Calculations on Pd₃Te₂ (space group R32) (pH: 0) with r2SCAN yield a r²SCAN oxygen adsorption potential of 1.02 V, a r²SCAN electrosorption valence of oxygen of -1.8, an OH electroadsorption potential from r2SCAN of 1.13 V and an electrosorption valency of OH (r2SCAN) of -1.0.